compound, space group, method, result
TaCo4Be3, "P4/mmm, No. 123", DFT (r2SCAN), crystal elongation from the Wulff construction 1; equilibrium crystal shape (ECS) flatness 1.01; fractional area of the dominant set of symmetry-equivalent faces on the Wulff polyhedron 31 %; weighted surface energy of the Wulff shape 3.01 J/m²; ΔEf (5 nm particle) 0.035 eV/atom; Wulff crystal sphericity 0.95
LaCoSi3, "I4mm, No. 107", r2SCAN+rVV10, crystal elongation from the Wulff construction 1.18; equilibrium crystal shape (ECS) flatness 1; fractional area of the dominant set of symmetry-equivalent faces on the Wulff polyhedron 40 %; weighted surface energy of the Wulff shape 1.57 J/m²; ΔEf (5 nm particle) -0.439 eV/atom; Wulff crystal sphericity 0.95
CaFeSi, P4/nmm, DFT (r2SCAN), crystal elongation from the Wulff construction 1; equilibrium crystal shape (ECS) flatness 2.148; fractional area of the dominant set of symmetry-equivalent faces on the Wulff polyhedron 53 %; weighted surface energy of the Wulff shape 0.81 J/m²; ΔEf (5 nm particle) -0.219 eV/atom
Hf3Ni2Si3, "Cmcm, No. 63", DFT (r2SCAN), crystal elongation from the Wulff construction 1.03; equilibrium crystal shape (ECS) flatness 1.099; fractional area of the dominant set of symmetry-equivalent faces on the Wulff polyhedron 25 %; weighted surface energy of the Wulff shape 2.23 J/m²; ΔEf (5 nm particle) -0.641 eV/atom; Wulff crystal sphericity 0.96
Li3BaMg, Cmcm, r2SCAN+rVV10, crystal elongation from the Wulff construction 1.01; equilibrium crystal shape (ECS) flatness 1.002; fractional area of the dominant set of symmetry-equivalent faces on the Wulff polyhedron 19 %; weighted surface energy of the Wulff shape 0.51 J/m²; ΔEf (5 nm particle) 0.118 eV/atom; Wulff crystal sphericity 0.96
Sc3S, "Cmcm, No. 63", r2SCAN+rVV10, crystal elongation from the Wulff construction 1.17; equilibrium crystal shape (ECS) flatness 1.09; fractional area of the dominant set of symmetry-equivalent faces on the Wulff polyhedron 20 %; weighted surface energy of the Wulff shape 1.336 J/m²; ΔEf (5 nm particle) -0.810 eV/atom; Wulff crystal sphericity 0.95
Ni3P-type Ta3Ge, -, DFT (r2SCAN), crystal elongation from the Wulff construction 1.06; equilibrium crystal shape (ECS) flatness 1; fractional area of the dominant set of symmetry-equivalent faces on the Wulff polyhedron 28 %; weighted surface energy of the Wulff shape 2.456 J/m²; ΔEf (5 nm particle) 0.019 eV/atom; Wulff crystal sphericity 0.97
Hf3Se4, "P63/m, No. 176", r2SCAN+rVV10, crystal elongation from the Wulff construction 1.13; equilibrium crystal shape (ECS) flatness 1; fractional area of the dominant set of symmetry-equivalent faces on the Wulff polyhedron 49 %; weighted surface energy of the Wulff shape 0.91 J/m²; ΔEf (5 nm particle) -1.215 eV/atom; Wulff crystal sphericity 0.96